Al8C3N4 (No. 8) / r2SCAN / net spin moment: 0.00 μB/atom
Sc2FeGe2 (C2/m) / r2SCAN / largest atom-resolved magnetic moment: 2.29 Bohr magnetons / net magnetization: 0.00 T / magnitude of the spin polarisation P at the Fermi energy: 0.00 % / energetic preference for ferromagnetism over the lowest-lying alternative ordering: -45 meV per magnetic atom
BaLaPd4Ge2Si2 (P4/mmm) / r2SCAN / net spin moment: 0.00 μB/atom
Al7Sb3Te7 (No. 146) / r2SCAN+rVV10 / atomic volume: 32.7 Å³ per atom
WSb11As12Te36 (No. 6) / r2SCAN+rVV10 / bulk modulus: 26 GPa
Ca2Pb3O8 (No. 12) / r2SCAN / net spin moment: 0.00 μB/atom
(11-2) Rb2Cu2ThS4 surface (No. 12) / r2SCAN / surface energy σ: 0.41 J/m^2
Ti6RhGa (No. 123) / r2SCAN / net spin moment: 0.00 μB/atom